First-principles data

r2SCAN predicts that Ga2Cu4ZrSc [P-6m2, hexagonal] has a colour CIELAB (L*) of 76, a colour CIELAB (a*) of -4, a colour CIELAB (b*) of -1 and a colour CIELAB (C*) of 4.
r2SCAN predicts that ZrHf2ScP4 [P2/m, monoclinic] has a quadrupole coupling size (Zr) of 3.86 MHz and a highest NQR line (Zr) of 1.06 MHz.
r2SCAN gives CuNd2O4 [Cmce, orthorhombic] a mean spins with what they induce (Cu) of 0.65 μB.
r2SCAN predicts that Ga5Cu2Ti4 [P2/m, monoclinic] has an electrons per atom (filled shells, Ti 3d) of 3.0, a band centre from the Fermi level (filled shells, Ti 3d) of -1.61 eV, an electrons per atom (filled shells, Cu 3d) of 9.6, a band centre from the Fermi level (filled shells, Cu 3d) of -3.55 eV, an electrons per atom (filled shells, Ga 4s) of 1.1 and a band centre from the Fermi level (filled shells, Ga 4s) of -6.72 eV.
r2SCAN predicts that Zn4ScBa [P6/mmm, hexagonal] has a colour CIELAB (L*) of 74, a colour CIELAB (a*) of -2, a colour CIELAB (b*) of 1 and a colour CIELAB (C*) of 2.
r2SCAN gives Sb-121 Moessbauer spectrometry of SnSc4C2Sb [P-6m2, hexagonal] an isomer shift against InSb (Sb) of -0.66 mm/s, a quadrupole coupling (Sb) of 15.31 mm/s, a field gradient Vzz (Sb) of -34.9 ×10²¹ V/m² and a field gradient's asymmetry (Sb) of 0.00.
r2SCAN predicts that CeTlCsF6 [P312, trigonal] has a distance to the next valence band of 1.15 eV.
r2SCAN+rVV10 predicts that CuK3S2 [R-3c, rhombohedral] has a field gradient Vzz (K) of 1.42 ×10²¹ V/m², a field gradient's asymmetry (K) of 0.89, a quadrupole coupling size (K) of 2.07 MHz, a highest NQR line (K) of 1.17 MHz, a field gradient Vzz (Cu) of -11.3 ×10²¹ V/m² and a field gradient's asymmetry (Cu) of 0.00.
r2SCAN+rVV10 gives C10H23NOZn [P-1, triclinic] a hole mass (at 6° from [01−1]) of 3.8 m_e and a hole mass (at 18° from [1−1−1]) of 30 m_e.
r2SCAN gives Mg3Si2 [C2/c, monoclinic] an elastic constant (C11) of 56.1 GPa, an elastic constant (C12) of 28.5 GPa, an elastic constant (C13) of 56.9 GPa, an elastic constant (C22) of 121 GPa, an elastic constant (C23) of 43.7 GPa and an elastic constant (C33) of 126 GPa.
r2SCAN gives Sr2AuZn4Sn3 [P-4m2] an electrons per atom (filled shells, Au 5d) of 9.8, a band centre from the Fermi level (filled shells, Au 5d) of -4.60 eV, an electrons per atom (filled shells, Zn 3d) of 10, a band centre from the Fermi level (filled shells, Zn 3d) of -7.68 eV, an electrons per atom (filled shells, Sn 5s) of 1.7 and a band centre from the Fermi level (filled shells, Sn 5s) of -7.69 eV.
r2SCAN gives HfSm2S5 [Pnma, orthorhombic] a hole mass (along c) of 0.47 m_e, a hole mass (along b) of 0.72 m_e and a hole mass (along a) of 1.1 m_e.